When ethylenediamine-assisted hydrolysis of the Si–N bond in the silicon nitride cluster model Si(OH)3-NH2 in aqueous solution (3 further explicit waters, etchant at 1 mol/L, associative path) is calculated with r2SCAN-D4/SMD//B3LYP-D4 (remark: this method missed its lab check; the change with temperature is unreliable; ωB97M-V's Si-N barriers are far below those from measured etch rates), the log₁₀(k_TST/s⁻¹) per bond (80 °C, [etchant] = 1 M) is 7.0.

When the aqueous cleavage of the B-O bond of B(OH)2-OSi(OH)3 (a cluster model of borosilicate glass) by H2O2 (keeping its O-O bond) (3 further explicit waters, etchant at 1 mol/L, associative path) is calculated with ωB97M-V/C-PCM//B3LYP-D4 (remark: this method missed its lab check; the change with temperature is unreliable), the log₁₀(k_TST/s⁻¹) per bond (80 °C, [etchant] = 1 M) is 0.8.

When the Si–N bond-breaking reaction of Si(NH2)3-NHSiH3 (a cluster representing silicon nitride) with F⁻ and NH4⁺ in water (3 further explicit waters, etchant at 1 mol/L, its parts already together, associative path) is calculated with ωB97M-V/C-PCM//B3LYP-D4 (remark: this method missed its lab check; the change with temperature is unreliable; probably overstates the barrier, as another protonated group would leave first; ωB97M-V's Si-N barriers are far below those from measured etch rates), the log10 of the Eyring rate constant per bond (s⁻¹) at 80 °C and 1 M preassociated etchant is 2.1.

When the aqueous oxidation of the Si-Si bond of Si(OH)3-SiH3 (a cluster model of silicon) by H2O2 with F⁻ (3 further explicit waters, etchant at 1 mol/L, its parts already together, multistep oxidation) is calculated with LC-ωPBE-D3(BJ)/SMD//B3LYP-D4 (remark: this method missed its lab check; the change with temperature is unreliable), the log10 of the Eyring rate constant per bond (s⁻¹) at 80 °C and 1 M preassociated etchant is -4.0.

We ran PBE0-D3(BJ)/SMD//B3LYP-D4 on the aqueous cleavage of the Si-Ge bond of Si(OSiH3)2(GeH3)-GeH3 (a cluster model of SiGe under its native oxide) by water (3 further explicit waters, in pure water, direct path with no adduct) (remark: this method missed its lab check; the change with temperature is unreliable; ωB97M-V's barriers for Ge and SiGe are far above those from measured etch rates) and found that its log10 of the Eyring rate constant per bond (s⁻¹) in pure water at 80 °C is 0.1 and its log10 of the Eyring rate constant per bond (s⁻¹) in pure water at 160 °C is 1.0.

We ran ωB97M-V/C-PCM//B3LYP-D4 on Ga–O bond cleavage in the gallium silicate cluster model [Ga(OH)3–OSi(OH)3]⁻ by aqueous HF (3 further explicit waters, etchant at 1 mol/L, a path on which the metal first binds the new group) (remark: this method missed its lab check; the change with temperature is unreliable; the metal has fewer neighbors than in many solids, so may react far more easily than its film; the metal may hold too few waters; ωB97M-V's barriers on metals are below measured ones; forms with a further bridge, which can be much lower, were left out) and found that its log₁₀(k_TST/s⁻¹) per bond (80 °C, [etchant] = 1 M) is 4.4.

When the aqueous oxidation of the Si-C bond of SiF3-CH3 (a cluster model of a low-k organosilicate) by HO2⁻ (3 further explicit waters, etchant at 1 mol/L, multistep oxidation) is calculated with DLPNO-CCSD(T)/CBS//B3LYP-D4 plus ωB97M-V/SMD solvation (remark: this method missed its lab check; the change with temperature is unreliable; B3LYP-D4 and ωB97M-V disagree, so the saddle may be misplaced), the log₁₀(k_TST/s⁻¹) per bond (80 °C, [etchant] = 1 M) is -1.5.

When acid hydrolysis of the Si–N bond in the SiCN cluster model Si(CH3)2(NH2)-NHSiH3 by aqueous H3O⁺ (3 further explicit waters, etchant at 1 mol/L, associative path) is calculated with PBE0-D3(BJ)/SMD//B3LYP-D4 (remark: this method missed its lab check; the change with temperature is unreliable; ωB97M-V's Si-N barriers are far below those from measured etch rates), the log₁₀(k_TST/s⁻¹) per bond (80 °C, [etchant] = 1 M) is 5.4 and the log₁₀(k_TST/s⁻¹) per bond (160 °C, [etchant] = 1 M) is 6.3.